Computed values

| compound | space group | case | theory | remark | result |
|---|---|---|---|---|---|
| Co2ZnSi(110) surface | P4/mmm, no. 123 | d_slab = 15.2 Å | optPBE-vdW | doubtful: it includes the strain energy of another functional's geometry | surface energy 1.76 J/m^2 |
| CaMg6Zn6 | P6/mmm, no. 191 | - | PET-OMAD-S (machine-learned potential) | without LO-TO splitting | highest phonon wavenumber at q = 0 (without LO–TO splitting) 270 cm^-1 |
| Zr5FePt2 | Pbam | - | r2SCAN+rVV10 | - | mean atomic volume 19.6 Å^3/atom |
| AlNi3Te4Br4 | P1, no. 1 | - | rev-vdW-DF2 | - | D(E) averaged from about 0.4 eV below to about 0.4 eV above EF 0.651 states/eV per atom |